DFT results

DD-RSH-CAM run on B1 lead sulfide, S-site Te finished: closest tellurium–lead distance, charge state 0 = 3.11 Å, tellurium displacement from the lattice site in the 0 charge state = 0.01 Å